Computed values

We ran r2SCAN on the (331) surface plane of Gd2V2O7 [Fd-3m] (terminated by O over O and Gd3VO4) and found that its work function Φ is 4.0 eV.
We ran r2SCAN on the (011) surface of Sc4AgAl3 [Pmmm] (ending in Ag (out of ScAg) over ScAl and, on the other side, ending in Sc (out of ScAg) over ScAl) and found that its surface energy averaged over both terminations is 1.57 J/m² and its average isotropic surface stress (positive = tensile) is 1.6 N/m.
When C replacing O (C_O) in SrTe3O8 [P42/m] (site 8k at 0.19 0.59 0.19) is calculated with r2SCAN with HSE06 band edges (remark: further charges may be stable), the number of unpaired electrons (q = +4) is 0.00, the number of unpaired electrons (q = +3) is 1, the number of unpaired electrons (q = +2) is 0.00, the number of unpaired electrons (q = +1) is 1 and the number of unpaired electrons (q = 0) is 0.00.
When the (10-12) surface plane of NiMn(SeO4)2 [P-3m1] (terminated by O over 2 O, from the bulk band edges) is calculated with r2SCAN+U, the ionization energy is 8.1 eV.
We ran r2SCAN on a random alloy of Sc0.25V0.75N [Fm-3m] and found that its formation energy is -1.4 eV per atom.
When C replacing O (C_O) in Li4GeO4 [Cmcm] (site 8g at 0.2 0.54 0.25) is calculated with r2SCAN with HSE06 band edges (remark: further charges may be stable), the ZPL energy for electron capture by the +2 charge state is 3.73 eV, the reorganization energy for electron capture by the q = +2 defect is 1.31 eV, the average phonon energy for electron capture in charge state +2 is 95 meV, the lower bound on the Huang–Rhys factor S for electron capture in charge state +2 is 13.8, the classical ΔE_b for nonradiative electron capture at charge +2 is 1.11 eV and the emission peak energy for radiative electron capture in charge state +2 is 2.41 eV.
We ran r2SCAN with HSE06 band edges on an interstitial H atom (H_i) in BaTiO3 [C2221] (in the growth that favours it most) (remark: further charges may be stable) and found that its formation energy ΔE_f with the Fermi level at the center of the bandgap is -0.13 eV.
We ran HSE06 on the (111) surface plane of half-Heusler TiIrSb (terminated by Ti over Ir, from the bulk band edges) and found that its EA is 2.7 eV.